DFT results

1. MgPtSi in P4/nmm: OFR2 DOS near E_F (about ±0.2 eV) 0.534 states/eV per atom
2. tetragonal VRu₂Zn in P4/mmm, 8 GPa: vdW-DF3-opt2 DOS near E_F (about ±0.2 eV) 0.657 states/eV per atom, mean Fermi velocity ⟨v_F⟩ 3.602 10⁵ m/s
3. tetragonal BaAuSn₃ in I4mm: AM05 DOS near E_F (about ±0.2 eV) 0.262 states/eV per atom
4. trigonal ZrTi₃C₂S₂ in P3m1: revTPSS DOS near E_F (about ±0.2 eV) 0.247 states/eV per atom
5. monoclinic Ti₂Nb₂N₃ in C2/m: PBEsol DOS near E_F (about ±0.2 eV) 0.465 states/eV per atom, G_H 133.5 GPa, E_Hill 342.6 GPa, VRH Poisson's ratio 0.283, polycrystalline longitudinal sound velocity 7.976 km s⁻¹, isotropic aggregate V_S 4.389 km s⁻¹
6. tetragonal Ta₄Mo in I4/m: mBEEF DOS near E_F (about ±0.2 eV) 1.066 states/eV per atom
7. orthorhombic Re₂FeSn₃ in Cmmm: HSE06 DOS near E_F (about ±0.2 eV) 0.352 states/eV per atom, DOS spin polarization near E_F -8.08 %, largest local magnetic moment (spin contribution) 3.223 μ_B
8. VSiSb in P4/nmm: LDA DOS near E_F (about ±0.2 eV) 0.270 states/eV per atom